Calculated properties

CsCuHfSe2S in Cmcm by r²SCAN+rVV10 => average Cs Bader charge 0.80 e, average Cu Bader charge 0.40 e, average Hf Bader charge 2.13 e, average Se Bader charge -1.09 e, average S Bader charge -1.15 e
Li₂CoCl₄ in P2/m, no. 10 by r²SCAN+U => average Li Bader charge 0.92 e, average Co Bader charge 1.27 e, average Cl Bader charge -0.77 e